- orthorhombic Au1 In4 Pd1 Sb4 in C222, no. 21, (0 1 0)-oriented surface, 5.9 Å thick film: DFT (PBEsol) (remark: doubtful) near-Fermi-level density of states (DOS, window half-width ≈ 0.2 eV) 0.576 states/eV per atom
- fluorite-type PtIn2, (1 1 1)-oriented surface, 14.9 Å thick film: DFT (PBE) near-Fermi-level density of states (DOS, window half-width ≈ 0.2 eV) 0.466 states/eV per atom
- CoPd in Pmmn, (100) surface, 4.0 Å film: DFT (PBEsol) near-Fermi-level density of states (DOS, window half-width ≈ 0.2 eV) 1.258 states/eV per atom, spin polarization near the Fermi level -72.95 %, largest local spin magnetic moment μ_spin 2.062 Bohr magnetons
- orthorhombic Al1 Ni1 in Pmmn, no. 59, (0 0 1)-oriented surface, 15.3 Å thick film: DFT (PBE) near-Fermi-level density of states (DOS, window half-width ≈ 0.2 eV) 0.586 states/eV per atom
- rhombohedral C1 N1 Zr2 in R-3m, no. 166, (10-10)-oriented surface, 5.6 Å thick film: DFT (PBE) near-Fermi-level density of states (DOS, window half-width ≈ 0.2 eV) 0.590 states/eV per atom
- Mo2Re in Fmmm, (001) surface, 13.2 Å film: DFT (LDA) near-Fermi-level density of states (DOS, window half-width ≈ 0.2 eV) 1.087 states/eV per atom
- tetragonal Ta2 Te1 in P4/nmm, no. 129, ultrathin sheet, layer count 1: DFT (LDA) near-Fermi-level density of states (DOS, window half-width ≈ 0.2 eV) 0.752 states/eV per atom
- NaTiWO4 in P3m1: optB86b-vdW near-Fermi-level density of states (DOS, window half-width ≈ 0.2 eV) 0.442 states/eV per atom, spin polarization near the Fermi level 40.04 %, largest local spin magnetic moment μ_spin 0.565 Bohr magnetons